DFT results

Ba2PI (R-3m) by r²SCAN => mass per unit volume 4.40 g/cm3, energy relative to competing phases -89 meV/atom, atomization energy per atom 3.89 eV per atom; vs lab value: density = 4.48 g/cm³ (anti-α-NaFeO2 type)
Y<sub>4</sub>MgFe (#216) by r²SCAN => volume per atom 27.7 Å3/atom
Ni<sub>2</sub>Pt<sub>3</sub> (#65) by r²SCAN => mass per unit volume 17.11 g/cm3, energy relative to competing phases 28 meV/atom, atomization energy per atom 5.37 eV per atom, density of states at the Fermi energy 1.15 per eV per atom
Cs<sub>2</sub>ScInSn<sub>3</sub> (#62) by r²SCAN => mass per unit volume 3.31 g/cm3, energy relative to competing phases 227 meV/atom, atomization energy per atom 2.72 eV per atom
TlPr2MnTe5 (Pbam) by r²SCAN (remark: 4f levels left out) => theoretical bandgap energy 0.00 eV
zinc zirconate (#148) by r²SCAN => volume per atom 11.7 Å3/atom
Tl<sub>2</sub>Ba<sub>2</sub>GeSe<sub>5</sub> (#71) by r²SCAN => volume per atom 32.1 Å3/atom
Ti<sub>3</sub>Te<sub>7</sub> (#12) by r²SCAN+rVV10 => mass per unit volume 6.16 g/cm3, energy relative to competing phases 18 meV/atom, atomization energy per atom 3.96 eV per atom, density of states at the Fermi energy 0.38 per eV per atom
TiTa2AgZnSn2Ge (P4) by r²SCAN => volume per atom 18.6 Å3/atom
Sc3Pt3SiP2 (P-62m) by r²SCAN => net magnetization 0.00 Bohr magnetons per atom
rock-salt silver monofluoride (#225) by r²SCAN => net magnetization 0.00 Bohr magnetons per atom
copper trifluoride (#148) by r²SCAN+rVV10 (remark: the magnetic order is undecided) => net magnetization 0.50 Bohr magnetons per atom